Computed values

the reactant complex of the gas-phase ligand exchange NbF5 + SiH2Cl2 → NbClF4 + SiH2ClF, singlet; r²SCAN-D4//ωB97X-D3(BJ) (remark: not checked against measurements); relative enthalpy ΔH at 298 K (isolated reactants taken as zero) -23.1 kJ mol⁻¹